First-principles data

| crystal | symmetry | system | theory | electron affinity χ [eV] |
|---|---|---|---|---|
| monoclinic As2Ga5PSb2 (010) surface | Cm | slab thickness = 8.2 Å | LDA | 4.19 |
| rhombohedral CdInSbSe (11-20) surface | R3m | slab thickness = 6.7 Å | TASK | 3.40 |
| K3F2Br | Immm | (100) surface, 4.3 Å film | r2SCAN+SOC | 0.75 |
| monoclinic Hg3S2Se (010) surface | Cc | slab thickness = 19.0 Å | PBEsol | 5.25 |